Calculated properties

Task: estimate the DFT (PBEsol) result for the band of the bend of OH bonded to two Al (the 2nd highest in wavenumber of 6 such; one mode per cell) on a-Al2O3 surface at a coverage of 7.2 OH/nm² (lateral cell size 1.1 nm²) (remark: such values missed their lab check in r2SCAN+rVV10; one small patch, and a learned potential made the glass).
Answer: ω_harm 1091 cm-1

Q: What does DD-PBE0 on HSE06 geometries give for F substituting for O in monoclinic zirconium oxide (No. 14) (charge 0, spin 1/2, on the O site with 3 Zr at a mean 2.09 Å, about C1 symmetry, nucleus: Zr with 7 O at 2.03 to 2.29 Å, 3.95 Å from the atom with the most spin)?
A: The spin density integrated over the atom's Voronoi cell is 0.026 electrons.

Task: estimate the r2SCAN-D4//ωB97X-D3(BJ) result for the gas-phase formation of SiCl3OCH3 and H2 from SiHCl3 and CH3OH by protonolysis.
Answer: 298 K reaction enthalpy -110.8 kJ mol⁻¹

Q: What does optB88-vdW//rev-vdW-DF2 give for the splitting of Si3H8* into SiH3SiH2* and SiH3* on the (010) face of NiSi terminated by nickel and silicon (b the shortest axis, c the longest) (remark: not checked against measurements; an adsorbate has partly split; a pose with a barely broken bond is lower)?
A: The reaction energy at infinite separation of the adsorbed species is -0.55 eV.